Calculated properties

[PBE] lutetium nickel boride (LuNiB₂) (No. 62): formation energy from the elements = -0.52 eV per atom